DFT results

baddeleyite (ZrO<sub>2</sub>), point defect Ge<sub>Zr</sub>, charge state q = 0 | HSE06 | on-site force constant of Ge (softest direction) 16.9 eV/Å² | on-site force constant of Ge (intermediate direction) 22.4 eV/Å² | on-site force constant of Ge (stiffest direction) 25.5 eV/Å²